Computed values

transition-state theory with Eckart tunneling on ωB97M-V//ωB97X-D3(BJ) run on gas-phase ligand exchange WH2Cp2 + BCl₃ = WHClCp2 + BHCl₂ (remark: not checked against measurements) finished: log10 of the rate constant in cm³ molecule⁻¹ s⁻¹ (100 °C, high-pressure limit) = -22.2, log10 of the rate constant in cm³ molecule⁻¹ s⁻¹ (200 °C, high-pressure limit) = -20.8, log10 of the rate constant in cm³ molecule⁻¹ s⁻¹ (300 °C, high-pressure limit) = -19.8, log10 of the rate constant in cm³ molecule⁻¹ s⁻¹ (400 °C, high-pressure limit) = -19.1
r2SCAN with HSE06 band edges run on hexagonal germanium(IV) oxide, Ni dopant on a Ge site (Ni(Ge)) (remark: this method missed its lab check on levels) finished: zero phonon line (electron capture at charge 0) = 2.86 eV, relaxation energy (electron capture at charge 0) = 0.68 eV, mean phonon energy (electron capture at charge 0) = 89 meV, lower bound on the Huang Rhys factor (electron capture at charge 0) = 7.6, classical barrier to nonradiative capture (electron capture at charge 0) = 1.76 eV, emission width at 300 K (electron capture at charge 0) = 0.60 eV
r2SCAN+rVV10 run on a single Sn adatom at an A step (with a square microfacet) of Ag(111) (remark: this method missed its lab check on metal adatoms) finished: adsorption energy at the step's foot, from the free atom (negative if bound) = -3.934 eV
LAK on r2SCAN geometries run on In₂O₃ in the amorphous phase, In atom (bonded to 4 O; 3.18 Å from the defect) at interstitial H (charge +1; as a hydroxyl; nearest metals In at 2.7 Å, In at 2.7 Å, In at 2.7 Å, In at 3.2 Å and In at 3.8 Å) (remark: such values missed their lab check, which had only other elements; a learned potential made the glass; the structure isn't a minimum in HSE06) finished: quadrupole coupling C_Q of ¹¹⁵In = -135 MHz
r2SCAN+rVV10 run on single V atom on free-standing monolayer 1H-WSe₂ with one Se of the top layer substituted by O, at the site where it settles coming from above (remark: this method missed its lab check) finished: height above the sheet's mid-plane = 2.79 Å
binary-encounter-Bethe (BEB) theory on G0W0 levels//ωB97X-D3(BJ) run on gaseous SiEt2Cl2, name: dichlorodiethylsilane (remark: not checked against measurements) finished: electron energy at the peak of the ionization cross section = 70 eV
ωB97X-D3(BJ) run on the gas-phase protolysis AlCl3 + CH3CH2OH → Al(CH3CH2O)Cl2 + HCl finished: Al-O distance (new bond in the first product) = 1.67 Å, Al-O Mayer bond order (new bond in the first product) = 1.26, Hirshfeld charge on the Al in the first product = 0.60 e, H-Cl distance (new bond in the second product) = 1.28 Å, H-Cl Mayer bond order (new bond in the second product) = 0.99
HSE06 run on a C dangling bond (backed by three C, a C on a Si site of the top layer) with added NH2 near the interface of SiO2 on the polar faces of 4H-SiC (model 4), 1.1 Å into the 4H-SiC from interface 1, the Si face, (0001), of 4H-SiC against SiO2 (remark: one site in one model; the site was built around H, so may be tight; a lower structure may be missing; its depth differs with its charge; not checked against measurements) finished: passivation reaction energy (negative if exothermic) exchanging atoms with N2 molecules and H2 molecules (Fermi level at mid-gap of 4H-SiC) = -1.71 eV, passivation reaction energy (negative if exothermic) from NH3, releasing 1/2 H2 (Fermi level at mid-gap of 4H-SiC) = -0.60 eV